TPSS predicts that a neutral P vacancy defect in Ca2MgPAs in Cmc2_1 (vs. pure elements, 30 atoms/cell) (remark: doubtful: it includes the strain energy of another functional's geometry) has a defect formation enthalpy ΔHf of 3.79 eV.
PBEsol predicts that a neutral Sn-on-Ge antisite (site 4 of 5) in Sn2Ge5Se2Te5 in Cm (42-atom cell, from the pure elements) has a defect formation enthalpy ΔHf of -0.26 eV.